| crystal | symmetry | case | functional | remark | calculated widest gap near the Fermi level [eV] | calculated gap between filled and empty levels [eV] | lab value |
|---|---|---|---|---|---|---|---|
| tantalum pentoxide | Cmmm | W_Ta, 1 out of 8 | DFT-PBEsol | - | 1.937 | 0.000 | undoped Ta2O5 (phase not stated): band gap = 3.9 eV |
| Cd3Zn3S4Se2 | P3m1 | Ag_Zn (next to 4 S), 1 out of 9 | DFT-PBE | doubtful: the moment doesn't fit the electron count, so bands are partly filled on this k-mesh | 0.844 | 0.000 | - |
| tantalum molybdenum rhenium sulfide (TaMo2ReS8) | Pmm2 | V_S[0] (site 2 of 4), 24 atoms/cell | HSE06@PBE | - | 0.923 | 0.923 | - |
| SnSi4C5 | I-4m2 | Sn_i[0], 50 atoms/cell | PBE+D3 | - | 0.320 | 0.000 | - |